InP (indium phosphide), Te atom occupying a P lattice site, charge +1; r²SCAN; Te off-centering distance d$_{off}$: 0.00 Å